DFT results

Compound & System & Method & Remark & Result \\
\hline
P-1 HfZrO4(101) [baddeleyite (-101)] on Pmc21 InGaN2(110) [wurtzite (10-10)] & - & r²SCAN+rVV10 & - & ideal work of separation 1.86 J m⁻²; minimum atom–atom distance between film and substrate 1.94 Å; interface dipole potential -0.42 eV \\
hexagonal CrSb(10$\bar{1}$1) on top of cubic TiN(100) & - & r²SCAN+rVV10 & - & ideal work of separation 2.05 J m⁻²; minimum atom–atom distance between film and substrate 1.94 Å; ΔΦ (CrSb relative to TiN) 0.68 eV \\
Ge impurity on the Ga site at the Pt(311)/GaN(10$\bar{1}$0) interface & 2D concentration of 2.02×10¹⁴ atoms per cm² & r2SCAN & a lone dopant may differ; an idealized interface; this method failed its lab check on Si and Ge & energy difference ΔE (Ga site in the bulk-like region of GaN minus main interfacial site) 1.79 eV; E(Ga site, 6th atomic layer of GaN) − E(main interface site) 1.22 eV; relative energy ΔE at the substitutional Ga site in the third atomic layer of GaN (main interface site taken as zero) 0.49 eV; energy at the Ga site in the second atomic layer of GaN relative to the main interface site 0.13 eV; site energy w.r.t. the main interface site (substituting for Ga, 1st GaN atomic layer) 0.00 eV \\
cubic BAs(110) covered by chalcopyrite CuAlTe$_{2}$(110) & - & r²SCAN+rVV10 with HSE06 band edges & - & valence band lineup (CuAlTe$_{2}$ measured from BAs) -0.33 eV; conduction band lineup (CuAlTe$_{2}$ measured from BAs) 0.02 eV \\